DFT results

(110) BaPt₂Sb₂ surface [C2/m, no. 12], film thickness 9.5 Å | vdW-DF2 | density of states within about 0.2 eV of the Fermi level 0.542 states/eV per atom
ZrNbNiSi2 [C2/m], (100) surface, 8.7 Å film | hybrid DFT (HSE06) | computed band gap 0.00 eV
NaCuCdS₂ [P3m1, no. 156], Al substituting for Cd, 1 of 9 replaced | hybrid DFT (HSE06) | computed widest gap near the Fermi level 1.086 eV | computed gap between filled and empty levels 0.000 eV
Cu₃Ag₃O₂ [P1, no. 1] | DFT-PBEsol | bulk modulus 132 GPa
(101̄0) CoAuSn₆ surface [R3̄, no. 148], film thickness 9.1 Å | DFT-PBEsol (remark: doubtful) | density of states within about 0.2 eV of the Fermi level 0.490 states/eV per atom
Au₄Ag₅In, (100)-oriented slab, ≈7-Å-thick layer with the outermost Ag substituted by Cu, indices in the ordered crystal's lattice basis | DFT-PBEsol | work function 4.65 eV
ordered AlP₀.₅As₀.₅ [R3, no. 146], Si substituting for P (site 1 of 2), 1 of 8 replaced | DFT (r2SCAN) | substitution energy 2.20 eV
Be₃HgSe₄ [P4̄3m, no. 215] | hybrid DFT (HSE06) | volume 19.9 Å³/atom
MgOsO₄, (010)-oriented slab, ~13 Å thick ({110} of the parent tetragonal lattice), outermost O replaced by S | hybrid DFT (HSE06) | magnetic moment 0.12 μB/atom
LaY₃Te₄O₄ [C2, no. 5] | r2SCAN+rVV10 (remark: doubtful: it includes the strain energy of another functional's geometry) | energy of mixing from LaTeO and YTeO in the Cmce structure 6.014 meV/atom
La3Rh2In3 [P-62m] | DFT-PBEsol | bulk modulus 75 GPa
La₄Sc₄Ge₄CN [Cmmm, no. 65] | PET-OMAD-S (machine-learned potential) | transverse speed of sound in a polycrystal 2.670 km/s | elastic Debye temperature 315.1 K
D019 WIr₃ | DFT (LDA) | density of states within about 0.4 eV of the Fermi level 0.579 states/eV per atom
Ba₃In₂P₄ [C2/c, no. 15], Cd substituting for In, 1 of 8 replaced | DFT (r2SCAN) | substitution energy 1.08 eV
(112̄0) MgHgZn₂Te₄ surface [P3m1, no. 156], film thickness 6.6 Å | hybrid DFT (HSE06) | computed smallest direct gap 2.570 eV
ordered W₀.₅Mo₁.₅C [P2, no. 3], neutral Mo vacancy (site 1 of 3), 24 atoms/cell | DFT (r2SCAN) | mean outward shift of the defect site's first shell of neighbours -0.056 Å | largest shift of a host atom 0.118 Å
Hf4CrN3 [P63/mmc], C substituting for N (site 2 of 2), 16.7% C | DFT-PBEsol | lattice constant a 3.163 Å | lattice constant c 24.36 Å | mean distance from the doped site to its 6 nearest neighbours 2.255 Å | change in volume per atom 0.622 %
LaMnAl₃ [R3̄m, no. 166] | DFT (r2SCAN) | density of states within about 0.4 eV of the Fermi level 0.325 states/eV per atom
LaAuAl₃Ga₃ [P4mm, no. 99] | DFT-PBEsol | formation energy -0.44 eV/atom
TiAl2Cu2 [R-3m] | DFT (r2SCAN) (remark: doubtful: it includes the strain energy of another functional's geometry) | energy of mixing from TiCu4 and TiAl4 in the I4/m structure -35.84 meV/atom
Sc2Pd2Sn [R-3m], (0001) surface, 4.9 Å film | rMS-RPBEl | work function 2.77 eV
NbVAu [Cmmm, no. 65] | DFT (r2SCAN) | density 11.70 g/cm³ | mean distance to the nearest neighbour 2.713 Å | lattice constant a 4.166 Å | lattice constant b 13.37 Å | lattice constant c 3.475 Å | mean distance from Nb to its 12 nearest neighbours 2.852 Å
La₂IrRhAu [Pm, no. 6] | MACE-MPA-0 (machine-learned potential) | bulk modulus 84 GPa
Ni2AuCu [P4mm], (110) surface, 5.7 Å film | DFT-PBEsol | magnetic moment 0.28 μB/atom
(001) Zr₂MoSi₆ surface [C222, no. 21], film thickness 13.4 Å | DFT (LDA) | work function 3.78 eV
LaAl3Si [I4mm], In substituting for Al (5-fold site), 1 in 15 | DFT-PBEsol | density of states within about 0.4 eV of the Fermi level 0.464 states/eV per atom
Mg₂Rh₂Si [P4/mbm, no. 127], neutral Rh vacancy, 40-atom supercell, referenced to the pure elements | BEEF-vdW (remark: doubtful: it includes the strain energy of another functional's geometry) | formation energy 1.98 eV
CdAl₂SnO₆ [R3, no. 146], neutral Cd antisite on the Al site (site 1 of 2), 40-atom supercell, referenced to the pure elements | PET-OMat-S (machine-learned potential) | formation energy 6.71 eV
Pt2Ni5Ga2 [C2/m], (110) surface, 6.8 Å film | DFT-PBEsol | work function 5.00 eV
(010) Pd₄Au₃Sn₂ surface [C2/m, no. 12], film thickness 4.1 Å | hybrid DFT (HSE06) (remark: doubtful: it includes the strain energy of another functional's geometry) | surface energy 1.08 J/m2
Ag₆InSb [Pmm2, no. 25], neutral Ag antisite on the In site, 32 atoms/cell | DFT (r2SCAN) | density of states within about 0.4 eV of the Fermi level 0.270 states/eV per atom
Mn2Rh6B [Fm-3m], (111) surface, 4.5 Å film | DFT (r2SCAN) | density of states within about 0.2 eV of the Fermi level 1.214 states/eV per atom | spin polarisation near the Fermi level 3.61 % | largest spin moment on one atom 4.274 μB